First-principles data

r2SCAN+rVV10 predicts that Y2PdTe in R-3m, no. 166 has a nearest neighbours (Y–Pd) of 2.85 Å and a nearest neighbours (Y–Te) of 3.15 Å.
r2SCAN meta-GGA predicts that Ca2Rh2Sn3 in C2/m has a nearest neighbours (Rh–Sn) of 2.68 Å and a nearest neighbours (Ca–Rh) of 2.94 Å.
r2SCAN meta-GGA gives Zn3SnS2F6 in P-3m1 a nearest neighbours (Sn–F) of 1.99 Å and a nearest neighbours (Zn–S) of 2.21 Å.
r2SCAN meta-GGA gives NbVPd2 in P4/mmm, no. 123 a nearest neighbours (Nb–V) of 2.75 Å and a nearest neighbours (Pd–Pd) of 2.75 Å.
r2SCAN+rVV10 predicts that YTeAt in Pmmn, no. 59 has a nearest neighbours (Y–Te) of 3.06 Å and a nearest neighbours (Y–At) of 3.13 Å.
r2SCAN meta-GGA predicts that Mg6PdCu in I4/mmm, no. 139 has a nearest neighbours (Mg–Cu) of 2.73 Å, a nearest neighbours (Mg–Pd) of 2.73 Å and a nearest neighbours (Mg–Mg) of 2.98 Å.
r2SCAN meta-GGA gives MgTiAgAu in F-43m, no. 216 a nearest neighbours (Mg–Ag) of 2.81 Å, a nearest neighbours (Mg–Au) of 2.81 Å and a nearest neighbours (Ti–Ag) of 2.81 Å.
r2SCAN+rVV10 gives KAuGeS3 in P21/c, no. 14 a nearest neighbours (Ge–S) of 2.21 Å, a nearest neighbours (Au–S) of 2.30 Å and a nearest neighbours (K–S) of 3.19 Å.
r2SCAN meta-GGA gives Pt3Cu12Au in P4/mmm a nearest neighbours (Cu–Cu) of 2.60 Å, a nearest neighbours (Pt–Cu) of 2.60 Å and a nearest neighbours (Cu–Au) of 2.61 Å.
r2SCAN meta-GGA predicts that NaY2AgS4 in Imma has a nearest neighbours (Y–S) of 2.74 Å, a nearest neighbours (Ag–S) of 2.85 Å and a nearest neighbours (Na–S) of 2.87 Å.
r2SCAN meta-GGA gives Ca2InSn in Fm-3m, no. 225 a nearest neighbours (Ca–In) of 3.33 Å and a nearest neighbours (Ca–Sn) of 3.33 Å.
r2SCAN+rVV10 gives C6H3Cl2OTl in P21/c, no. 14 a nearest neighbours (H–C) of 1.08 Å, a nearest neighbours (C–O) of 1.32 Å, a nearest neighbours (C–C) of 1.38 Å, a nearest neighbours (C–Cl) of 1.74 Å and a nearest neighbours (Tl–O) of 2.53 Å.
r2SCAN+rVV10 gives Rb2KIrCl6 in P-3m1 a nearest neighbours (Ir–Cl) of 2.37 Å, a nearest neighbours (K–Cl) of 3.04 Å and a nearest neighbours (Rb–Cl) of 3.28 Å.
r2SCAN meta-GGA gives Nb5Ru6Au in Immm a nearest neighbours (Nb–Ru) of 2.64 Å and a nearest neighbours (Ru–Au) of 2.86 Å.
r2SCAN meta-GGA gives Th3Al2 in P4/mbm, no. 127 a nearest neighbours (Al–Al) of 2.73 Å and a nearest neighbours (Th–Al) of 3.12 Å.
r2SCAN meta-GGA predicts that Y2Rh3Ga9 in Cmcm, no. 63 has a nearest neighbours (Rh–Ga) of 2.56 Å and a nearest neighbours (Y–Ga) of 3.00 Å.